Computed values

Formula  Symmetry  Theory  Remark  Result
cubic InSb(110) on top of TiO₂(110) (P4₂/mnm)  -  r²SCAN+rVV10 with HSE06 band edges  this method missed its lab check  conduction offset (film less substrate) -0.31 eV
TiNb₃O₆  R-3, rhombohedral  r²SCAN+U  -  electron polaron mass 5.7 m_e
LaCuO₂  P6₃/mmc, hexagonal  GW (G0W0 from r²SCAN)  -  calculated band gap 4.2 eV
Ti₂VPt  P4/mmm, tetragonal  r2SCAN  With all its spins parallel, the crystal lies 43 meV per spin above this order in r2SCAN, which is far more than in the model. So its spins don't follow the model, and none of these values can be relied on  Curie Weiss temperature 18 K